{"formula": "4H-silicon carbide", "case": "manganese dopant on a silicon site, 4H, Si(k) site, charge state -2, 5 unpaired electrons, free-carrier scattering neglected, defect concentration 1 × 10²⁰ cm⁻³", "xc": "r2SCAN + T-matrix and Boltzmann transport", "remark": "this method missed its lab check on dopants that give free carriers; leaves out scattering by the defect's spin or reorientation", "mean phonon-defect scattering rate from the mass change alone (2 THz) [ns⁻¹]": 0.070, "mean phonon-defect scattering rate from the mass change alone (3 THz) [ns⁻¹]": 0.41, "mean phonon-defect scattering rate from the mass change alone (4 THz) [ns⁻¹]": 1.6, "mean phonon-defect scattering rate from the mass change alone (6 THz) [ns⁻¹]": 18, "mean phonon-defect scattering rate from the mass change alone (8 THz) [ns⁻¹]": 100, "mean phonon-defect scattering rate from the mass change alone (12 THz) [ns⁻¹]": 42}